DFT results

Within ωB97M-V//ωB97X-D3(BJ), the unimolecular decomposition of the free WF5(NH2) cation to F + WF4(NH2)⁺ (remark: not checked against measurements) is found to have a ΔE of dissociation at 0 K of 2.58 eV. Within ωB97M-V//ωB97X-D3(BJ), the breakup of the free negative ion PF4⁻ into PF3 and F⁻ fragments (remark: not checked against measurements) is found to have a ΔE of dissociation at 0 K of 2.09 eV. Within ωB97M-V//ωB97X-D3(BJ), the gas-phase dissociation Rh(OMe)3⁺ → Rh(OMe)2⁺ (rearranged) + OCH3 (remark: not checked against measurements) is found to have a ΔE of dissociation at 0 K of 0.83 eV. Within ωB97M-V//ωB97X-D3(BJ), the gas-phase dissociation Hf(CF3)(OMe)3⁻ → Hf(OMe)3⁻ + CF3 (remark: not checked against measurements; the ion is at best metastable; a dipole-bound anion wouldn't show in this basis) is found to have a ΔE of dissociation at 0 K of 3.29 eV. the unimolecular decomposition SiH⁻ → Si⁻ + H in vacuum was studied in ωB97M-V//ωB97X-D3(BJ) (remark: not checked against measurements), where its ΔE of dissociation at 0 K equals 2.94 eV. Within ωB97M-V//ωB97X-D3(BJ), the gas-phase dissociation ZnEtCl⁻ → ZnEt + Cl⁻ (remark: not checked against measurements) is found to have a ΔE of dissociation at 0 K of 1.27 eV. Within ωB97M-V//ωB97X-D3(BJ), the unimolecular decomposition of the free SnFCl3 cation to F + SnCl3⁺ (remark: not checked against measurements) is found to have a ΔE of dissociation at 0 K of 1.69 eV. Within ωB97M-V//ωB97X-D3(BJ), the gas-phase dissociation Ir(PF3)3⁻ → Ir(PF3)2 + PF3⁻ (remark: not checked against measurements) is found to have a ΔE of dissociation at 0 K of 5.49 eV. Within ωB97M-V//ωB97X-D3(BJ), the breakup of the free negative ion RhI(CO)3⁻ into Rh(CO)3 and I⁻ fragments (remark: not checked against measurements) is found to have a ΔE of dissociation at 0 K of 1.38 eV. Within ωB97M-V//ωB97X-D3(BJ), the gas-phase dissociation Si(CH2Ph)Cl3⁺ → SiCl3 + CH2Ph⁺ (remark: not checked against measurements) is found to have a ΔE of dissociation at 0 K of 2.10 eV. Within ωB97M-V//ωB97X-D3(BJ), the gas-phase dissociation SiMe2F⁺ → SiMeF⁺ + CH3 (remark: not checked against measurements) is found to have a ΔE of dissociation at 0 K of 4.41 eV. the reaction RhH(CO)3⁺(g) → Rh(CO)3(g) + H⁺(g) was studied in ωB97M-V//ωB97X-D3(BJ) (remark: not checked against measurements), where its ΔE of dissociation at 0 K equals 8.33 eV. Within ωB97M-V//ωB97X-D3(BJ), the gas-phase dissociation SiH(OEt)2⁺ → SiH(OEt)⁺ + OEt (remark: not checked against measurements; a structure keeps a stray imaginary mode) is found to have a ΔE of dissociation at 0 K of 5.37 eV. Within ωB97M-V//ωB97X-D3(BJ), the gas-phase dissociation CF2ICF2I⁻ (in loosely held pieces) → CF2ICF2⁻ (as loosely held pieces) + I (parent molecule: tetrafluoro-1,2-diiodoethane) (remark: not checked against measurements) is found to have a ΔE of dissociation at 0 K of 0.95 eV. Within ωB97M-V//ωB97X-D3(BJ), the gas-phase dissociation ZrF2(NH2)⁻ → ZrF(NH2)⁻ + F (remark: not checked against measurements) is found to have a ΔE of dissociation at 0 K of 6.82 eV. Within ωB97M-V//ωB97X-D3(BJ), the gas-phase dissociation GaMeCl2⁻ → GaCl2⁻ + CH3 (remark: not checked against measurements) is found to have a ΔE of dissociation at 0 K of 1.23 eV. the gas-phase dissociation Ag(PMe3)⁻ (in loosely held pieces) → Ag⁻ + PMe3 was studied in ωB97M-V//ωB97X-D3(BJ) (remark: not checked against measurements), where its ΔE of dissociation at 0 K equals 0.25 eV. the gas-phase dissociation AlMe(iBu)⁺ → AlMe + iBu⁺ (rearranged) was studied in ωB97M-V//ωB97X-D3(BJ) (remark: not checked against measurements), where its ΔE of dissociation at 0 K equals 2.32 eV. the unimolecular decomposition of the free AsClBr2 cation to Cl + AsBr2⁺ was studied in ωB97M-V//ωB97X-D3(BJ) (remark: not checked against measurements), where its ΔE of dissociation at 0 K equals 1.56 eV. Within ωB97M-V//ωB97X-D3(BJ), the unimolecular decomposition of the free CBrI2 cation to Br + CI2⁺ (remark: not checked against measurements) is found to have a ΔE of dissociation at 0 K of 3.04 eV. the gas-phase dissociation Se(OH)(OMe)⁻ → Se(OH)⁻ + OCH3 was studied in ωB97M-V//ωB97X-D3(BJ) (remark: not checked against measurements), where its ΔE of dissociation at 0 K equals 1.34 eV. the gas-phase formation of NH2⁺ from Al(NH2)⁺ by elimination of atomic Al was studied in ωB97M-V//ωB97X-D3(BJ) (remark: not checked against measurements), where its ΔE of dissociation at 0 K equals 7.06 eV. Within ωB97M-V//ωB97X-D3(BJ), the gas-phase dissociation Si(O)H2⁺ → SiH2 + O⁺ (remark: not checked against measurements; the ion is at best metastable) is found to have a ΔE of dissociation at 0 K of 9.54 eV. Within ωB97M-V//ωB97X-D3(BJ), the gas-phase dissociation AcOEt⁻ (in loosely held pieces) → CH3CHOC(O)CH3⁻ + H (parent molecule: ethyl acetate) (remark: not checked against measurements; the ion is at best metastable) is found to have a ΔE of dissociation at 0 K of 3.34 eV. Within ωB97M-V//ωB97X-D3(BJ), the dissociation of gaseous SiH2(OH)⁻ into SiH2 and OH⁻ (remark: not checked against measurements) is found to have a ΔE of dissociation at 0 K of 3.66 eV. Within ωB97M-V//ωB97X-D3(BJ), the gas-phase dissociation Rh(acac)(C2H4)2⁺ → Rh(acac)(C2H4) + C2H4⁺ (acac: acetylacetonato) (remark: not checked against measurements) is found to have a ΔE of dissociation at 0 K of 4.80 eV. the gas-phase dissociation Hf(iPr)(OMe)3⁺ → Hf(iPr)(OMe)2⁺ (rearranged) + OCH3 was studied in ωB97M-V//ωB97X-D3(BJ) (remark: not checked against measurements), where its ΔE of dissociation at 0 K equals 3.56 eV. Within ωB97M-V//ωB97X-D3(BJ), the gas-phase dissociation SiCpH⁻ (rearranged) → SiH + Cp⁻ (remark: not checked against measurements) is found to have a ΔE of dissociation at 0 K of 1.76 eV. Within ωB97M-V//ωB97X-D3(BJ), the gas-phase dissociation ZnEt2(OMe2)⁺ → ZnEt2 + Me2O⁺ (remark: not checked against measurements) is found to have a ΔE of dissociation at 0 K of 2.65 eV. the gas-phase dissociation Zr(OMe)3(SMe)⁺ → Zr(OMe)2(SMe) + OCH3⁺ (rearranged) was studied in ωB97M-V//ωB97X-D3(BJ) (remark: not checked against measurements), where its ΔE of dissociation at 0 K equals 4.15 eV. the gas-phase dissociation Si(OH)(OMe)2⁺ → Si(OMe)2 + OH⁺ was studied in ωB97M-V//ωB97X-D3(BJ) (remark: not checked against measurements), where its ΔE of dissociation at 0 K equals 10.03 eV. the breakup of the free negative ion GeClI2⁻ into GeClI and I⁻ fragments was studied in ωB97M-V//ωB97X-D3(BJ) (remark: not checked against measurements), where its ΔE of dissociation at 0 K equals 1.73 eV.